Calculated properties

CsCl-type LaMg / PET-MAD-S 1.6 (machine-learned potential) / K_0 33 GPa
IrNiGeSi (P21/m) / PET-OMat-S (machine-learned potential) / K_0 166 GPa
Sc3Ga2N5 (C2/m) / PET-OMAD-S (machine-learned potential) / K_0 210 GPa
Mg2CdZnSe4 (P3m1) / PET-OMAD-S+D3(BJ) (machine-learned potential) / K_0 55 GPa